Computed values

Q: What does DD-r²SCAN give for the Cu_Hf defect in monoclinic HfO2 (total magnetization (μB): 2 for q = -1, 1 for q = -2, metastable minimum for q = -2) (remark: the spin is unsure; the host also self-traps holes; such values missed their lab check)?
A: The vertical emission energy for recombination of a valence band hole with the defect in charge state -2 is 1.18 eV and the vertical photoionization energy for hole emission from charge state -1 is 3.19 eV.